Task: estimate the DD-RSH-CAM result for molybdenum on the germanium site in Ge4SeS3 (space group P-1) (ordered alloy, Wyckoff position 2i, coordinated by 3 S at an average distance of 2.44 Å).
Answer: maximum stable charge state, q_max 1 e

Task: estimate the HSE06 result for interstitial Ag in rhombohedral Bi2Se3 (space group R-3m) (remark: a lower state may be missing; this method missed its lab check).
Answer: maximum stable charge state, q_max 1 e and q_min (lowest stable charge state) 0.00 e

Q: What does HSE06 give for interstitial As in zinc-blende ZnS (space group F-43m) (remark: a lower state may be missing; a further charge may be stable; the guest may have taken a host atom's site; this method missed its lab check)?
A: The maximum stable charge state, q_max is 3 e.

Task: estimate the HSE06 result for tungsten on the tin site in inverse spinel SnZn2O4 (space group P4_122) (remark: a further charge may be stable).
Answer: maximum stable charge state, q_max 2 e and q_min (lowest stable charge state) 0.00 e

Q: What does DD-RSH-CAM give for H on Se's site in MgZnSe2 (space group P-4m2) (an ordered alloy) (remark: this method missed its lab check)?
A: The maximum stable charge state, q_max is 1 e and the q_min (lowest stable charge state) is -1 e.

Task: estimate the DD-RSH-CAM result for Mg on Al's site in α-Al2O3 (space group R-3c) (remark: the carriers may be the host's own; a charge may not be stable; a further charge may be stable; this method missed its lab check).
Answer: maximum stable charge state, q_max 1 e

Q: What does DD-RSH-CAM give for iridium on the boron site in zinc blende BP (space group F-43m)?
A: The maximum stable charge state, q_max is 2 e.

Q: What does HSE06 give for niobium on the aluminum site in AlSb (remark: a further charge may be stable; a charge may not be stable)?
A: The maximum stable charge state, q_max is 1 e.

Task: estimate the dielectric-dependent range-separated hybrid r2SCAN result for lead atom replacing gallium in a free-standing GaS monolayer.
Answer: highest thermodynamically stable charge state 1 e and q_min (stable charge states) -1 e

Q: What does HSE06 give for aluminum on the zinc site in Zn7MgSe8 (space group F-43m) (ordered alloy, 24g, Se×4 at 2.46 Å on average) (remark: this method missed its lab check)?
A: The maximum stable charge state, q_max is 1 e and the q_min (lowest stable charge state) is 0.00 e.

Q: What does HSE06 give for hydrogen in an interstitial position in luzonite AlGa3As4 (space group P-43m) (ordered phase of the alloy) (remark: a lower state may be missing)?
A: The maximum stable charge state, q_max is 1 e and the q_min (lowest stable charge state) is -1 e.

Task: estimate the r2SCAN with HSE06 band edges result for platinum in an interstitial position in ferroelectric TaLiO3 (space group R3c) (remark: a lower state may be missing; a further charge may be stable; the carriers may be the host's own; a charge may not be stable; the guest may have taken a host atom's site).
Answer: maximum stable charge state, q_max 6 e

Task: estimate the HSE06 result for palladium on the zirconium site in ZrHfO4 (space group Cmmm) (remark: a further charge may be stable).
Answer: maximum stable charge state, q_max 0.00 e and q_min (lowest stable charge state) -4 e

Task: estimate the r2SCAN+rVV10 with HSE06 band edges result for silicon on the lead site in rock salt PbSe (remark: this method missed its lab check).
Answer: maximum stable charge state, q_max 2 e and q_min (lowest stable charge state) 0.00 e

Q: What does r2SCAN with HSE06 band edges give for potassium on the lanthanum site in hexagonal La2O3 (space group P-3m1) (remark: a further charge may be stable)?
A: The maximum stable charge state, q_max is 0.00 e and the q_min (lowest stable charge state) is -2 e.

Q: What does HSE06 give for yttrium on the magnesium site in CdMg3Te4 (space group P-43m) (ordered phase of the alloy) (remark: the carriers may be the host's own; this method missed its lab check)?
A: The maximum stable charge state, q_max is 1 e.

Task: estimate the HSE06 result for Ca on Al's site in zinc-blende AlP (space group F-43m) (remark: not checked against measurements).
Answer: maximum stable charge state, q_max 1 e and q_min (lowest stable charge state) -1 e

Task: estimate the HSE06 result for Er on Zr's site in monoclinic ZrO2 (space group P21/c) (remark: not checked against measurements).
Answer: maximum stable charge state, q_max 2 e and q_min (lowest stable charge state) -1 e

Q: What does HSE06 give for fluorine in an interstitial position in stibnite Sb2S3 (remark: a lower state may be missing; the guest may have taken a host atom's site; this method missed its lab check)?
A: The maximum stable charge state, q_max is 5 e.

Q: What does r2SCAN with HSE06 band edges give for tantalum on the aluminum site in Al3GaP4 (space group P-43m) (ordered phase of the alloy)?
A: The maximum stable charge state, q_max is 2 e and the q_min (lowest stable charge state) is 0.00 e.

Q: What does r2SCAN+rVV10 with HSE06 band edges give for Pb on As's site in monoclinic As2Se3 (space group P21/c) (on the 4e site with 3 Se neighbours at a mean 2.43 Å) (remark: a further charge may be stable; this method missed its lab check)?
A: The maximum stable charge state, q_max is 1 e and the q_min (lowest stable charge state) is -1 e.

Q: What does HSE06 give for nitrogen in an interstitial position in Al2SbAs (space group P-4m2) (ordered phase of the alloy) (remark: a lower state may be missing; this method missed its lab check)?
A: The maximum stable charge state, q_max is 1 e and the q_min (lowest stable charge state) is -3 e.

Task: estimate the DD-RSH-CAM result for Ta on Al's site in InAl3P4 (space group P-43m) (an ordered alloy).
Answer: maximum stable charge state, q_max 2 e

Task: estimate the DD-RSH-CAM result for titanium on the aluminum site in Al4Sb3As (space group P-43m) (ordered phase of the alloy) (remark: this method missed its lab check).
Answer: maximum stable charge state, q_max 0.00 e and q_min (lowest stable charge state) -1 e

Q: What does DD-RSH-CAM give for Ag on Al's site in ScAl7N8 (space group Cm) (an ordered alloy, on the 2a site with 4 N neighbours at a mean 1.91 Å) (remark: the carriers may be the host's own; a charge may not be stable; a further charge may be stable)?
A: The maximum stable charge state, q_max is 4 e.

Task: estimate the r2SCAN with HSE06 band edges result for nickel on the aluminum site in AlInP2 (space group P-4m2) (remark: this method missed its lab check).
Answer: maximum stable charge state, q_max 1 e and q_min (lowest stable charge state) -2 e

Q: What does DD-RSH-CAM give for sodium on the scandium site in bixbyite Sc2O3 (lattice site of multiplicity 8 and Wyckoff letter a, bonded to 6 O, bond lengths averaging 2.12 Å) (remark: the carriers may be the host's own; a charge may not be stable; a further charge may be stable)?
A: The maximum stable charge state, q_max is 2 e.

Q: What does r2SCAN with HSE06 band edges give for calcium on the strontium site in cubic TiSrO3 (space group Pm-3m) (remark: the carriers may be the host's own; a charge may not be stable)?
A: The maximum stable charge state, q_max is 2 e.

Task: estimate the HSE06 result for a double Cl substitution at adjacent upper and lower Se sites of an isolated 2H-WSe2 monolayer.
Answer: highest thermodynamically stable charge state 2 e and q_min (stable charge states) -1 e

Q: What does r2SCAN with HSE06 band edges give for antimony on the barium site in rhombohedral TiBaO3 (remark: a further charge may be stable)?
A: The maximum stable charge state, q_max is 3 e and the q_min (lowest stable charge state) is 1 e.

Task: estimate the DD-RSH-CAM result for scandium on the indium site in Al7InN8 (space group Cm) (ordered phase of the alloy).
Answer: maximum stable charge state, q_max 1 e and q_min (lowest stable charge state) 0.00 e

Task: estimate the HSE06 result for titanium on the cadmium site in CdTe (remark: this method missed its lab check).
Answer: maximum stable charge state, q_max 1 e and q_min (lowest stable charge state) 0.00 e